DFT results

Formula; Space group; Functional; Remark; CBM effective mass [m₀]
Sn2CdS2Se; P3m1; N12; -; 0.26
MgNb2O6; C2/m; MS0; doubtful; 1.67